Simulation summary

Within r2SCAN+D3(BJ), Va(Se)× (site 1 of 4) in MoS2Se2V (Pm, #6) (24-atom host supercell, chemical potentials taken from the elemental phases) is found to have an E_form of 2.19 eV. Within HSE06 hybrid DFT, a neutral Ag vacancy in Ag2PdO2 (C2/m) (35-atom cell, from the pure elements) (remark: doubtful: it includes the strain energy of another functional's geometry) is found to have an E_form of 1.17 eV. Within PET-OMat-S (machine-learned potential), W(Ta)× in NbTaW6 (Cmmm, #65) (32-atom host supercell, chemical potentials taken from the elemental phases) is found to have an E_form of 0.16 eV. Within r2SCAN meta-GGA, Zn(Pt)× in PtZn3 (Pm-3m, #221) (supercell size: 32 atoms, chemical potential limit: Pt-rich) (remark: doubtful) is found to have an E_form of 2.26 eV. Va(Mg)× in Cd3Mg2Te6Zn (P-4m2, #115) (24-atom host supercell, chemical potentials taken from the elemental phases) was studied in r2SCAN meta-GGA, where its E_form equals 4.14 eV. Li(i)× in F6MoSr (P312, #149) (24-atom host supercell, chemical potentials taken from the elemental phases) was studied in HSE06 hybrid DFT (remark: doubtful: it includes the strain energy of another functional's geometry), where its E_form equals -2.46 eV. Neutral antisite vanadium on the Te sublattice (next to 1 Ag and 2 V) in AgSrTe3V (P21/m, #11) (24-atom host supercell, chemical potentials taken from the elemental phases) was studied in r2SCAN meta-GGA, where its E_form equals 2.62 eV. Va(Al)× in Al2CuIr (Fm-3m, #225) (32-atom host supercell, chemical potentials taken from the elemental phases) was studied in optB88-vdW (remark: doubtful: it includes the strain energy of another functional's geometry), where its E_form equals 1.20 eV. Within SCAN+rVV10, Va(Mg)× (next to 2 Ag, 9 Mg and 3 Rh) in AgMg3Rh (Cmcm, #63) (30-atom host supercell, chemical potentials taken from the elemental phases) (remark: doubtful: it includes the strain energy of another functional's geometry) is found to have an E_form of 2.07 eV. Within HSE06 hybrid DFT, a neutral Li interstitial in In3Al2N3As2 (Cm) (30-atom cell, from the pure elements) (remark: doubtful: it includes the strain energy of another functional's geometry) is found to have an E_form of 0.09 eV. Within optB88-vdW, Va(Sc)× (site 3 of 4) in Al3N8Sc5 (P4mm, #99) (32-atom host supercell, chemical potentials taken from the elemental phases) (remark: doubtful: it includes the strain energy of another functional's geometry) is found to have an E_form of 8.98 eV. Within r2SCAN+D3(BJ)-ATM, Ca(Ru)× in Ca2RuZn3 (R-3m, #166) (24-atom host supercell, chemical potentials taken from the elemental phases) is found to have an E_form of 2.01 eV. A neutral Si vacancy in LaMnSiN (P4/nmm) (32-atom cell, from the pure elements) was studied in r2SCAN meta-GGA, where its E_form equals 3.09 eV. Al(Ru)× in Al2PtRu (P4/mmm, #123) (32-atom host supercell, chemical potentials taken from the elemental phases) was studied in PET-MAD-S 1.6 (machine-learned potential), where its E_form equals 1.85 eV. A neutral Nb-on-Ta antisite (next to 8 Ta) in Ta6NbMo (Cmmm) (32-atom cell, from the pure elements) was studied in DFT (PBEsol), where its E_form equals -0.04 eV. Within r2SCAN meta-GGA, Ge(i)× in Ge3Sn2 (I41, #80) (supercell size: 30 atoms, chemical potential limit: Sn-rich) is found to have an E_form of 3.08 eV. A neutral Te vacancy (next to 4 Zn) in MgZn2Se2Te (P3m1) (48-atom cell, from the pure elements) was studied in r2SCAN meta-GGA, where its E_form equals 3.17 eV. Within r2SCAN meta-GGA, La(Y)× in Ga6LaY2 (P-31m, #162) (27-atom host supercell, chemical potentials taken from the elemental phases) is found to have an E_form of -0.04 eV. Ir(La)× in Ge2IrLaSi (I4mm, #107) (25-atom host supercell, chemical potentials taken from the elemental phases) was studied in r2SCAN+D3(BJ), where its E_form equals 5.49 eV. Within DFT-LDA, Ga(Ir)× (9-fold site) in GaIr4Y4 (C2/m, #12) (27-atom host supercell, chemical potentials taken from the elemental phases) (remark: doubtful: it includes the strain energy of another functional's geometry) is found to have an E_form of -0.04 eV. C(i)× in Ba3BiO9Rh2 (P-3m1, #164) (30-atom host supercell, chemical potentials taken from the elemental phases) was studied in rSCAN (remark: doubtful: it includes the strain energy of another functional's geometry), where its E_form equals -0.55 eV. Within HSE06 hybrid DFT, Va(O)× (site 2 of 3) in Ba2LaO7Ti2 (I4/mmm, #139) (24-atom host supercell, chemical potentials taken from the elemental phases) (remark: doubtful: it includes the strain energy of another functional's geometry) is found to have an E_form of 6.28 eV. Va(Ta)× in S8Ta2VW (Imm2, #44) (24-atom host supercell, chemical potentials taken from the elemental phases) was studied in PET-MAD-S 1.6 (machine-learned potential) (remark: doubtful: it includes the strain energy of another functional's geometry), where its E_form equals 5.62 eV. Within SCAN+rVV10, As(Sb)× in As2In4PSb (I-4, #82) (32-atom host supercell, chemical potentials taken from the elemental phases) (remark: doubtful: it includes the strain energy of another functional's geometry) is found to have an E_form of -0.31 eV.